Calculations on the Li + Cr system (two neutral atoms in free space) (lowest electronic state found, relative to the separated-atom limit) with scalar-relativistic PBE0 (remark: not checked against measurements) yield a pair potential V(r) at r = 2.2 Å of -0.441 eV.

Calculations on the reaction C3H9Si* + NH3 → C3H11NSi + H* at a full inhibitor layer of (dimethylamino)trimethylsilane (bound by SiMe3(NMe2) + H* → SiC3H9* + C2H7N; 0.7 per nm²) on SiOCH model surface of methylated a-SiO₂ (2.8 Si-CH₃/nm², 1.4 OH/nm²) (1.45 nm² periodic slab model) with r²SCAN+rVV10 (remark: one patch of a glass that a learned potential made; the slab may have a lower form) yield a Si–N separation at the saddle point for the bond that forms of 1.90 Å, a H–O separation at the saddle point for the bond that forms of 1.83 Å, a dTS(N–H) of the bond cleaved in the reaction of 1.03 Å, a dTS(Si–O) of the bond cleaved in the reaction of 2.32 Å, a lower bound on the saddle-point imaginary frequency of 120 cm-1 and a ZPE(TS) − ZPE(separated reactants) of 0.13 eV.

Calculations on the reaction Hf(CH3COO)2* + CH3COOH(g) → Hf(CH3COO)3* + H* (on O) at a top Hf atom (originally bonded to 6 O) on clean (1̄11)-oriented slab of monoclinic HfO₂ (in-plane supercell area: 1.31 nm2) with ωB97M-V//r²SCAN+rVV10 (remark: not checked against measurements; a state may be metastable) yield a reaction energy for uptake of the ligand of -2.12 eV.

With HISS, we obtain for the V_N–Ge_Si complex in beta-Si₃N₄ (P6₃/m) (N site with Si coordination number 3 and average bond distance 1.74 Å, supercell moment 1 μB for charge -2, 0 μB for charge -3, metastable atomic arrangement for charge -3) (remark: this method missed its lab check) a (2-/3-) charge transition level above the VBM of 5.48 eV and a (2-/3-) charge transition level below the CBM of 1.14 eV.